DFT results

optB88-vdW gives intermetallic Mo8Co (I4/mmm, tetragonal) a density of states within about 0.2 eV of the Fermi level of 0.927 states/eV per atom, a spin polarisation near the Fermi level of -0.75 % and a largest spin moment on one atom of 1.506 μB.
DFT-PBEsol gives titanium selenide (TiSe) (P-6m2, hexagonal) a density of states within about 0.2 eV of the Fermi level of 0.214 states/eV per atom, a mean Fermi velocity of 2.294 10⁵ m/s, a shear modulus (Hill average) of 90.72 GPa, a Young's modulus (Hill average) of 220.7 GPa, an elastic constant C11 of 200.2 GPa and an elastic constant C12 of 71.03 GPa.
MS-B86bl predicts that intermetallic Mo4CoRh (F-43m, cubic) (cell parameters taken from Cr4CoRh) has a density of states within about 0.2 eV of the Fermi level of 0.616 states/eV per atom.
hybrid DFT (HSE06) gives LaTeSe2O (P4/nmm) (+0.75% biaxial strain in the (001) plane) a density of states within about 0.2 eV of the Fermi level of 0.130 states/eV per atom.
rVV10+U predicts that Sr2FeO3H (Immm, orthorhombic) has a density of states within about 0.2 eV of the Fermi level of 0.054 states/eV per atom, a spin polarisation near the Fermi level of -55.04 % and a largest spin moment on one atom of 4.303 μB.
DFT (r2SCAN) predicts that intermetallic La2Pd4Pt2In (C2/m, monoclinic) has a density of states within about 0.2 eV of the Fermi level of 0.396 states/eV per atom.
WC gives MoPt (Pmma) a density of states within about 0.2 eV of the Fermi level of 0.743 states/eV per atom and a mean Fermi velocity of 3.679 10⁵ m/s.
MVS gives PtCoGeSi (P4mm, tetragonal) a density of states within about 0.2 eV of the Fermi level of 0.686 states/eV per atom and a mean Fermi velocity of 2.738 10⁵ m/s.
DFT (r2SCAN) gives cadmium zirconium oxide (CdZr3O) (Cmcm, orthorhombic) a density of states within about 0.2 eV of the Fermi level of 0.561 states/eV per atom, a shear modulus (Hill average) of 70.10 GPa, a Young's modulus (Hill average) of 178.4 GPa, a Poisson's ratio (Hill average) of 0.273, a longitudinal speed of sound in a polycrystal of 5.533 km/s and a transverse speed of sound in a polycrystal of 3.093 km/s.
DFT-PBEsol gives intermetallic Nb2MoRu4Ag (P4/mmm, tetragonal) (-1% (001) biaxial strain) a density of states within about 0.2 eV of the Fermi level of 0.834 states/eV per atom, an energy relative to the unstrained cell of 0.940 meV/atom and a mean in-plane stress, positive in tension of -1.020 GPa.
DFT (LDA) predicts that intermetallic Nb4V2Mo3 (P-3m1, trigonal) has a density of states within about 0.2 eV of the Fermi level of 1.032 states/eV per atom.
optB88-vdW predicts that HfTaSeTe3 (Pm, monoclinic) (-2% (001) biaxial strain) has a density of states within about 0.2 eV of the Fermi level of 0.455 states/eV per atom.
TPSS predicts that FeSi-type CrSi ((110)-plane biaxial strain: +3%, cell clamped out of plane) (remark: doubtful: the average over energy may be far from the value at the Fermi level itself, and can even change the other way) has a density of states within about 0.2 eV of the Fermi level of 1.127 states/eV per atom.
rSCAN gives intermetallic Al3NiPt (P3m1, trigonal) a density of states within about 0.2 eV of the Fermi level of 0.194 states/eV per atom.
DFT-PBEsol predicts that Mg2ZnSb2 (P3m1) has a density of states within about 0.2 eV of the Fermi level of 0.115 states/eV per atom, a shear modulus (Hill average) of 19.52 GPa, a Young's modulus (Hill average) of 51.66 GPa, an elastic constant C11 of 80.62 GPa, an elastic constant C12 of 41.63 GPa and an elastic constant C13 of 28.44 GPa.
r2SCAN+D3(BJ) predicts that copper oxide (CuO2) (R-3m, rhombohedral) has a density of states within about 0.2 eV of the Fermi level of 0.891 states/eV per atom and a mean Fermi velocity of 2.261 10⁵ m/s.